We ran hybrid DFT (HSE06) on a sulfur substitutional on oxygen next to a titanium substitutional on hafnium in monoclinic HfO2 (charge -1, spin 1/2, on the O site with 3 Hf at a mean 2.08 Å, about C1 symmetry, nucleus: O with 1 Ti at 1.91 Å and 2 Hf at 2.03 to 2.12 Å, 1.91 Å from the atom with the most spin) and found that its ¹⁷O A_iso is 4.96 MHz, its anisotropic part b of the ¹⁷O hyperfine interaction (A∥ = a_iso + 2b) is 0.35 MHz, its e²qQ/h for ¹⁷O is -0.88 MHz, its asymmetry parameter η is 0.40, its ∫(ρ↑ − ρ↓) dV over the atom's Voronoi cell is -0.002 electrons and its s-projected spin magnetization within the atom's PAW sphere is -0.001 electrons.
When a boron substitutional on magnesium next to a titanium substitutional on magnesium in B1 MgO (charge 0, spin 3/2, about C1 symmetry, nucleus: O with 5 Mg at 1.96 to 2.05 Å, 4.81 Å from the atom with the most spin) is calculated with DD-PBE0 on HSE06 geometries (remark: a state with opposed spins is lower; the ground state is unsure), the ¹⁷O A_iso is -14.6 MHz, the anisotropic part b of the ¹⁷O hyperfine interaction (A∥ = a_iso + 2b) is -1.70 MHz, the e²qQ/h for ¹⁷O is 1.64 MHz and the ∫(ρ↑ − ρ↓) dV over the atom's Voronoi cell is 0.043 electrons.
We ran r2SCAN on HSE06 geometries on a chlorine substitutional on oxygen next to a hafnium substitutional on aluminum in α-Al2O3 (charge +1, spin 1/2, about C1 symmetry, nucleus: O with 3 Al at 1.85 to 2.05 Å and 1 Hf at 2.18 Å, 2.18 Å from the atom with the most spin) (remark: in a test radical the isotropic part was over 25% off the all-electron value) and found that its ¹⁷O A_iso is -8.91 MHz and its anisotropic part b of the ¹⁷O hyperfine interaction (A∥ = a_iso + 2b) is -3.97 MHz.
When an osmium substitutional on zirconium in monoclinic ZrO2 (P2_1/c) (charge -3, spin 1/2, about C1 symmetry, nucleus: O with 1 Os at 2.01 Å and 3 Zr at 2.09 to 2.24 Å, 2.01 Å from the atom with the most spin) is calculated with r2SCAN on HSE06 geometries (remark: this charge is never the stable one; in a test radical the isotropic part was over 25% off the all-electron value), the ¹⁷O A_iso is -6.86 MHz and the anisotropic part b of the ¹⁷O hyperfine interaction (A∥ = a_iso + 2b) is -7.60 MHz.
We ran hybrid DFT (HSE06) on a zinc substitutional on yttrium in cubic Y2O3 (charge +2, spin 3/2, on the Y site with 6 O at a mean 2.28 Å, about C3 symmetry, nucleus: O with 3 Y at 2.30 to 2.39 Å, with the most spin, mean of 3 alike) (remark: a lower, rearranged state exists; the ground state is unsure) and found that its ¹⁷O A_iso is -13.1 MHz, its anisotropic part b of the ¹⁷O hyperfine interaction (A∥ = a_iso + 2b) is -40.6 MHz, its e²qQ/h for ¹⁷O is -15.5 MHz, its asymmetry parameter η is 0.03, its ∫(ρ↑ − ρ↓) dV over the atom's Voronoi cell is 0.842 electrons and its s-projected spin magnetization within the atom's PAW sphere is 0.011 electrons.
When a fluorine substitutional on oxygen next to a zirconium substitutional on lanthanum in A-type La2O3 (charge +1, spin 1/2, on the O site with 6 La at a mean 2.73 Å, about C1 symmetry, nucleus: O with 1 Zr at 2.16 Å and 3 La at 2.49 to 2.64 Å, 2.16 Å from the atom with the most spin) is calculated with PBEsol on HSE06 geometries, the ¹⁷O A_iso is -11.7 MHz, the anisotropic part b of the ¹⁷O hyperfine interaction (A∥ = a_iso + 2b) is -1.35 MHz, the e²qQ/h for ¹⁷O is -0.72 MHz and the ∫(ρ↑ − ρ↓) dV over the atom's Voronoi cell is 0.019 electrons.
When a germanium substitutional on silicon next to a copper interstitial defect in α-quartz SiO2 (P3_221) (charge 0, spin 1/2, about C1 symmetry, nucleus: O with 1 Si at 1.60 Å and 1 Ge at 1.76 Å, 3.75 Å from the atom with the most spin) is calculated with r2SCAN on HSE06 geometries (remark: this charge is never the stable one; in a test radical the isotropic part was over 25% off the all-electron value), the ¹⁷O A_iso is -19.8 MHz and the anisotropic part b of the ¹⁷O hyperfine interaction (A∥ = a_iso + 2b) is -3.58 MHz.
When a sulfur substitutional on oxygen in α-quartz GeO2 (charge +1, spin 1/2, about C1 symmetry, nucleus: O with 2 Ge at 1.75 to 1.76 Å, 2.94 Å from the atom with the most spin) is calculated with DD-PBE0 on HSE06 geometries (remark: a lower, rearranged state exists), the ¹⁷O A_iso is -22.6 MHz, the anisotropic part b of the ¹⁷O hyperfine interaction (A∥ = a_iso + 2b) is -5.38 MHz, the e²qQ/h for ¹⁷O is -7.30 MHz and the ∫(ρ↑ − ρ↓) dV over the atom's Voronoi cell is 0.035 electrons.
When La on Hf's site next to a vacancy of O in HfSiO4 (I41/amd) (charge 0, spin 1/2, about Cs symmetry, nucleus: O with 1 Si at 1.61 Å, 1 Hf at 2.16 Å and 1 La at 2.31 Å, 5.65 Å from the atom with the most spin) is calculated with hybrid DFT (HSE06) (remark: this charge is never the stable one), the ¹⁷O A_iso is -6.51 MHz, the anisotropic part b of the ¹⁷O hyperfine interaction (A∥ = a_iso + 2b) is -0.79 MHz, the e²qQ/h for ¹⁷O is -2.86 MHz, the asymmetry parameter η is 0.48, the ∫(ρ↑ − ρ↓) dV over the atom's Voronoi cell is 0.005 electrons and the s-projected spin magnetization within the atom's PAW sphere is 0.001 electrons.